r2SCAN gives monoclinic Mg₂CdS₃ (space group C2/m) a volume of 18.5 Å³/atom.

r2SCAN predicts that hexagonal Re₂B₃ (space group P6̄m2) has a net magnetic moment of 0.00 μB/atom.

r2SCAN predicts that the (111) cubic Ta₃Re₃O surface (space group Fd3̄m) has a surface energy of 2.27 J/m2.

PBEsol predicts that RbZr2OTe2 (space group P4/mmm) has a net magnetic moment of 0.00 μB/atom.

PET-MAD corrected by r2SCAN, by classical dynamics gives monoclinic AgNb₂Se₄ (space group Cm) an activation energy of Ag's diffusion in the perfect crystal, in dynamics under a potential corrected by DFT of 0.12 eV and a log tracer diffusion coefficient of Ag (or its upper limit) at 600 K in the perfect crystal of -4.45 log₁₀ of cm²/s.

r2SCAN gives a H interstitial in L21 HfMnRh₂ a change of the cell's net moment with one H atom added of -0.02 μB and a net moment lost on adding one H atom of 0.02 μB.

r2SCAN+rVV10 predicts that tetragonal TiNi₈InGa₆ (space group P4/mmm) has a shear modulus of 50 GPa and a Young's modulus of 138 GPa.

r2SCAN gives the (113̄) monoclinic AgNi₂O₄ surface (space group P2/m) a work function of 6.05 eV.

HSEsol gives triclinic La₁₂AgBiMg₅Pt₅O₃₆ (space group P1̄) a net magnetic moment of 0.00 μB/atom.

r2SCAN+U predicts that NiW2O6 (space group P42/mnm) has a density of 8.96 g/cm³ and an energy above competing phases of 57 meV/atom.

r2SCAN predicts that the (210) cubic Ba₂IrO₆ surface (space group Fm3̄m) has a surface energy of 0.45 J/m2.

r2SCAN predicts that orthorhombic Ir₆ZnGa₂Al₃ (space group Immm) has a bulk modulus of 250 GPa.

HSE06 gives tetragonal Sr₁₆Ca₈NiTi₂₃O₇₂ (space group P4/mmm) a theoretical band gap with spin-orbit coupling of 2.30 eV.

r2SCAN predicts that tetragonal Na₁₄Tl (space group P4₂/mnm) has a density of 1.64 g/cm³, an energy above competing phases of 10 meV/atom, a cohesive energy of 1.16 eV/atom and a states at Fermi level of 0.45 per eV per atom.

RPBE predicts that the (101̄0) NiAs-type PtSn surface has an adsorption energy of CO by RPBE of -0.30 eV.

r2SCAN+rVV10 predicts that 6H-SiC (space group P6₃mc) has a theoretical band gap of 2.35 eV. In experiments on it, the band gap is 3.03 eV (6H, 0 K, indirect).

HSE06 predicts that KTl3(SeO3)2 (space group C2/m) has a theoretical least direct gap of 3.76 eV, a density of 6.02 g/cm³ and an energy above competing phases of 22 meV/atom.

HSE06 predicts that monoclinic BaB₅C₂N₂H₃ (space group Cm) has a volume of 10.2 Å³/atom.

r2SCAN predicts that the (111) monoclinic Ca₃ScAlSiS₈ surface (space group Pc) has a surface energy of 0.65 J/m2.

r2SCAN+rVV10 predicts that orthorhombic Sr₃Rh₂Bi₃ (space group Cmcm) has a density of 8.19 g/cm³, an energy above competing phases of 55 meV/atom, a cohesive energy of 3.86 eV/atom and a states at Fermi level of 0.58 per eV per atom.

r2SCAN predicts that cubic Y₄Ru₃Pt₉ (space group Pm3̄m) (remark: the magnetic order is undecided) has a largest atomic moment of 0.42 μB, a magnetisation of 0.00 T, a size of the spin polarisation at Fermi level of 0.00 % and a lead of parallel spins over the best other order of -3 meV per magnetic atom.

r2SCAN gives monoclinic La₇PmBi₇IO₃₂ (space group P2) (remark: 4f moments left out) a net magnetic moment of 0.00 μB/atom.

r2SCAN+rVV10 gives rhombohedral Ba₃Al₃As₅ (space group R3̄c) a formation energy of -1.09 eV/atom.

r2SCAN predicts that orthorhombic BiAs₃O₆ (space group P2₁2₁2₁) has a volume of 16.4 Å³/atom.